Simulation summary

free-standing graphene membrane with a 21.8° 5-7 tilt grain boundary and one Cl atom / HSE06-D3(BJ) on r2SCAN+rVV10 geometries (remark: r2SCAN+rVV10 missed the one such barrier measured; bonds of the sheet break open; partly strain, at r2SCAN+rVV10's lattice constant) / energy at the permeation saddle point (free-atom limit taken as zero): 7.84 eV / energy at the through-sheet transition state with respect to half a Cl$_{2}$ molecule: 9.16 eV / transition-state energy for passing through, relative to an adatom on the pristine sheet: 8.52 eV
single Sc atom on suspended single-layer 1T-HfSe$_{2}$ with one V_Se in the top face / RPBE on r2SCAN+rVV10 geometries (remark: the same calculation in r2SCAN+rVV10 missed its lab check; may not be converged) / ΔE$_{TS}$ for atom permeation, referenced to the gas-phase atom: -1.63 eV / energy relative to an adatom on the pristine sheet at the transition state for passing through: 1.96 eV